Calculated properties

- (101) face of α-cristobalite (SiO$_{2}$) bearing 4.9 single silanols (≡Si–OH) per square nanometre, reaction O-SiH(NMe2)(OH)* + H2O → O-SiH(OH)2* + HNMe2 (co-reactant's ligand exchange; following O-H* + SiH(NMe2)3 → O-SiH(NMe2)2* + HNMe2 and then O-SiH(NMe2)2* + H2O → O-SiH(NMe2)(OH)* + HNMe2; the grafted Si is bonded to one O of the surface), A$_{cell}$ = 1.63 nm²: HSE06-D3(BJ)//r2SCAN+rVV10 with a CCSD(T) cluster correction (remark: r2SCAN+rVV10 missed its lab check on barriers; a higher saddle may lie on the way) forward barrier from the adsorbed state 0.90 eV, E(TS) − E(separated reactants) 0.06 eV